crystal	symmetry	method	result	observed
C11H9Cl2NO2	P-1	r²SCAN+rVV10 shifted to the HSE06 gap	long-wavelength refractive index 1.80; optical dielectric constant 3.26; index of refraction at 589 nm 1.87; long-wavelength refractive-index anisotropy 0.507; refractive-index anisotropy at 589 nm 0.611; Abbe number (ν_d) 16	-
orthorhombic Ba2BiInSe5	Cmc21	r²SCAN+rVV10 shifted to the HSE06 gap	long-wavelength refractive index 2.73; optical dielectric constant 7.45; index of refraction at 589 nm 3.09; long-wavelength refractive-index anisotropy 0.156; refractive-index anisotropy at 589 nm 0.210; E_onset (direct absorption, α = 1/μm) 2.21 eV	-
triclinic C14H14CdCl2N2O4	P-1	r²SCAN+rVV10 shifted to the HSE06 gap	long-wavelength refractive index 1.80; optical dielectric constant 3.25; index of refraction at 589 nm 1.86; long-wavelength refractive-index anisotropy 0.414; refractive-index anisotropy at 589 nm 0.485; Abbe number (ν_d) 20	-
C3H6N2O4	P21/c	r²SCAN+rVV10 shifted to the HSE06 gap	long-wavelength refractive index 1.63; optical dielectric constant 2.64; index of refraction at 589 nm 1.65; long-wavelength refractive-index anisotropy 0.257; refractive-index anisotropy at 589 nm 0.275; Abbe number (ν_d) 43	-
Sb2OSe2	C2/m	r²SCAN+rVV10 shifted to the HSE06 gap	long-wavelength refractive index 3.26; optical dielectric constant 10.6; index of refraction at 589 nm 3.88; long-wavelength refractive-index anisotropy 0.351; refractive-index anisotropy at 589 nm 0.577; E_onset (direct absorption, α = 1/μm) 1.55 eV	-
trigonal Rb3MgCd2Br9	P-3m1	r²SCAN+rVV10 shifted to the HSE06 gap	long-wavelength refractive index 1.85; optical dielectric constant 3.42; index of refraction at 589 nm 1.91; long-wavelength refractive-index anisotropy 0.001; refractive-index anisotropy at 589 nm 0.003; E_onset (direct absorption, α = 1/μm) 3.06 eV	-
triclinic PtS4F	P-1	r²SCAN+rVV10 shifted to the HSE06 gap	long-wavelength refractive index 2.49; optical dielectric constant 6.18; index of refraction at 589 nm 2.70; long-wavelength refractive-index anisotropy 0.715; refractive-index anisotropy at 589 nm 0.926; Abbe number (ν_d) 7.6	-
tetragonal Ca2AlNbO6	I4/m	r²SCAN shifted to the HSE06 gap	long-wavelength refractive index 2.04; optical dielectric constant 4.15; index of refraction at 589 nm 2.09; long-wavelength refractive-index anisotropy 0.021; refractive-index anisotropy at 589 nm 0.021; Abbe number (ν_d) 30	-
orthorhombic La2PdTe3	Pnma	r²SCAN+rVV10 shifted to the HSE06 gap	long-wavelength refractive index 3.57; optical dielectric constant 12.8; index of refraction at 589 nm 4.10; long-wavelength refractive-index anisotropy 0.218; refractive-index anisotropy at 589 nm 0.441; E_onset (direct absorption, α = 1/μm) 0.93 eV	-
Rb2K3F5	C2/m	r²SCAN shifted to the HSE06 gap	long-wavelength refractive index 1.41; optical dielectric constant 1.98; index of refraction at 589 nm 1.41; long-wavelength refractive-index anisotropy 0.003; refractive-index anisotropy at 589 nm 0.003; Abbe number (ν_d) 94	-
CsNa2TcO4	I-42m	r²SCAN shifted to the HSE06 gap	long-wavelength refractive index 1.80; optical dielectric constant 3.26; index of refraction at 589 nm 1.86; long-wavelength refractive-index anisotropy 0.014; refractive-index anisotropy at 589 nm 0.025; Abbe number (ν_d) 16	-
stibnite Sb2S3	Pnma	r²SCAN+rVV10 shifted to the HSE06 gap	long-wavelength refractive index 3.37; optical dielectric constant 11.4; index of refraction at 589 nm 4.17; long-wavelength refractive-index anisotropy 0.553; refractive-index anisotropy at 589 nm 0.979; E_onset (direct absorption, α = 1/μm) 1.98 eV	refractive index 3.308 (at 1550 nm, crystalline state, ellipsometry), electronic permittivity 7.2 (in the basal plane, 320 K, infrared reflectance), size of the birefringence 0.37 (stibnite, single crystal, at 431 nm, difference of two measured principal indices)
cubic MgMnO2	Fd-3m	r²SCAN+U shifted to the HSE06 gap	long-wavelength refractive index 1.88; optical dielectric constant 3.55; index of refraction at 589 nm 1.92; Abbe number (ν_d) 38; E_onset (direct absorption, α = 1/μm) 4.49 eV; theoretical absorption onset energy minus bandgap 0.92 eV	-
CsCrP2Se7	C2	r²SCAN+rVV10 shifted to the HSE06 gap	long-wavelength refractive index 2.50; optical dielectric constant 6.23; index of refraction at 589 nm 2.77; long-wavelength refractive-index anisotropy 0.254; refractive-index anisotropy at 589 nm 0.420; E_onset (direct absorption, α = 1/μm) 2.49 eV	-
hexagonal CdSe	P63/m	r²SCAN+rVV10 shifted to the HSE06 gap	long-wavelength refractive index 2.26; optical dielectric constant 5.12; index of refraction at 589 nm 2.58; long-wavelength refractive-index anisotropy 0.047; refractive-index anisotropy at 589 nm 0.021; E_onset (direct absorption, α = 1/μm) 1.88 eV	CdSe (P63mc): refractive index 2.42 (beyond 8 um), electronic permittivity 6.2, size of the birefringence 0.0195 (single crystal, at 2600 nm)
tetragonal Rb2PaBr2Cl4	I4/mmm	r²SCAN+rVV10 shifted to the HSE06 gap	long-wavelength refractive index 1.69; optical dielectric constant 2.86; index of refraction at 589 nm 1.71; long-wavelength refractive-index anisotropy 0.021; refractive-index anisotropy at 589 nm 0.023; Abbe number (ν_d) 44	-